- amorphous In-Ga-Zn-O (In:Ga:Zn = 2:3:1), Ga atom (bonded to 4 O and 1 H; to 4 O without the defect; 1.97 Å from the defect) at interstitial H (charge -1; as H on metal; nearest metals Ga at 1.9 Å, Ga at 2.0 Å, In at 2.0 Å, Zn at 2.6 Å and In at 3.3 Å): DFT-r2SCAN (remark: such values missed their lab check; a learned potential made the glass; usually not the lowest form at this charge) ⁷¹Ga quadrupole coupling constant (C_Q) 24.4 MHz, EFG tensor asymmetry 0.52
- dissociation of adsorbed Al(CH3)2I into Al(CH3)2* and I* on Al-terminated ZrAl3(110) (D0₂₃ structure): RPBE//rev-vdW-DF2 (remark: this method puts whole depositions too far uphill) ΔE_rxn (species adsorbed separately) -0.34 eV